Computed values

Crystal  Symmetry  Case  Theory  Remark  Result
indium phosphide  -  In vacancy paired with a H interstitial, in the q = -2 charge state  r2SCAN  -  Bader effective charge of an individual P atom at a distance of 2.1 Å from the defect center -0.09 e; P Bader charge averaged over 3 atoms located 2.5 Å from the center of the defect -0.69 e; In Bader charge averaged over 3 atoms located 3.7 Å from the center of the defect 0.82 e; In Bader charge averaged over 6 atoms located 4.1 Å from the center of the defect 0.79 e; In Bader charge averaged over 3 atoms located 4.6 Å from the center of the defect 0.80 e
Cu3Al  Pmmn  randomly placed Cu atoms on Al sites, 6.2 per 100 lattice sites, or 25% of the Al sites, atoms at rest, averaged over directions  LDA + Kubo-Greenwood on PBEsol geometries  not checked against measurements  electrical resistivity in the T → 0 limit 7.2 μΩ cm; specific residual resistivity of the defects ρ$_{0}$/c 1.2 μΩ cm per % of sites
an adlayer of SiF on Si-terminated Mo5Si3(110)  -  1.01 nm² cell  rev-vdW-DF2  at best metastable in rev-vdW-DF2  work function for an areal density of 10.9 adsorbates per nm² 6.32 eV; average Bader charge per adsorbate at a coverage of 10.9 nm⁻² -0.02 e; work function for an areal density of 12.9 adsorbates per nm² 6.70 eV; average Bader charge per adsorbate at a coverage of 12.9 nm⁻² 0.00 e
pristine W(110)  -  (cyclopentadienyl)tris(dimethylamido)zirconium adsorbed, supercell area of 1.13 nm²  RPBE//r2SCAN+rVV10  not checked against measurements; crowded by its periodic images; the adsorbed molecule has a nearly broken bond  adsorption energy of the intact molecule, negative when bound -0.39 eV
bare Si0.5Ge0.5(100), with buckled dimers (p(2×2))  -  Cl atom (in ClMoO2; bonded to Mo) of reacted MoO2Cl2 (split into ClMoO2 (on Ge and Si) and Cl (on Si)), coverage 0.82 per nm²  r2SCAN on r2SCAN+rVV10 geometries  one random arrangement of the alloy; other products may be lower; less sure, as electrons probably drifted into a level that the hole pulls down  final-state Bader charge of Cl, including the core-hole charge 0.10 e; Bader electron gain ΔN of the adsorbate in response to core ionization (overestimates the transferred charge) 0.55
CaF2  Fm-3m  Ge on Ca's site  G₀W₀@r2SCAN + r2SCAN relaxation energies  a charge may not be stable; an unsure finite-size correction; the host's gap may be too narrow; not converged with the cell's size; not checked against measurements  (−4/−3) charge transition level above the VBM 10.91 eV
H⁻ production by DEA to gas-phase CH$_{2}$FCl with CHFCl as the neutral fragment  -  -  r2SCAN-D4//ωB97X-D3(BJ)  not checked against measurements  0 K thermochemical limit for the reaction 3.27 eV
pristine Ru(0001)  -  reaction RuO4 → RuO3* + O* at a full inhibitor layer of pyridine (bound by pyridine → pyridine*; 2.5 per nm²), surface cell area 1.57 nm², p = 10 Pa  transition-state theory on optB88-vdW//r2SCAN+rVV10  not checked against measurements; an unconfirmed saddle; its electronic state is in doubt; other bonds change too; with estimated vibrations  decadic logarithm of the reverse reaction rate constant, k in s⁻¹, at 250 °C 9.8; log10 of the reaction probability per impingement at T = 250 °C 0.0
a-InGaZnO$_{4}$ obtained at a quenching rate of 270 K ps⁻¹  -  O atom (neighbours Ga at 1.86 Å (which has 5 O), Ga at 1.86 Å (3 O), Ga at 2.16 Å (5 O); 3.13 Å from the defect) at an O vacancy (charge 0; the missing O was bonded to 1 In and 2 Ga; nearest metals Ga at 1.4 Å, Ga at 1.5 Å, In at 2.3 Å, In at 3.3 Å and In at 3.7 Å)  LAK on r2SCAN geometries  such values missed their lab check; a learned potential made the glass; includes a lasting rearrangement of the glass  ¹⁷O quadrupolar coupling constant C_Q 5.72 MHz; η$_{Q}$ 0.54
gaseous Al(CH3)I2  -  10 Pa in 100 Pa of N2  unimolecular rate theory on PBE0-D3(BJ)  the same calculation in ωB97M-V missed its lab check on main-group rates  log10(k$_{max}$ / s⁻¹) for total one-step unimolecular decomposition at 100 °C, with k$_{max}$ an upper bound -26.6; log10(k$_{max}$ / s⁻¹) for total one-step unimolecular decomposition at 200 °C, with k$_{max}$ an upper bound -17.4; log10(k$_{max}$ / s⁻¹) for total one-step unimolecular decomposition at 300 °C, with k$_{max}$ an upper bound -11.6; log10(k$_{max}$ / s⁻¹) for total one-step unimolecular decomposition at 400 °C, with k$_{max}$ an upper bound -7.7; temperature for an upper-limit total one-step unimolecular decomposition rate of 0.01 s⁻¹ 645 °C
a-Ga$_{2}$O$_{3}$  -  O atom (bonded to 3 Ga at 1.83 to 1.99 Å) (the 2nd highest in coupling of 3 such), undefected host, quenched structure no. 2  r2SCAN  such values missed their lab check; a learned potential made the glass  ¹⁷O quadrupolar coupling constant C_Q 5.65 MHz; η$_{Q}$ 0.59
gaseous MoO(NMe2)2  -  name: bis(dimethylamido)oxomolybdenum  binary-encounter-Bethe (BEB) theory on Hartree-Fock orbitals with an ωB97M-V threshold  not checked against measurements; Hartree-Fock's electronic state may differ from DFT's  total electron ionization cross section at 50 eV 20.1 Å²; total electron ionization cross section at 70 eV 21.5 Å²; total electron ionization cross section at 100 eV 21.1 Å²; total electron ionization cross section at 200 eV 17.1 Å²; total electron ionization cross section at 500 eV 10.2 Å²; total electron ionization cross section at 1000 eV 6.20 Å²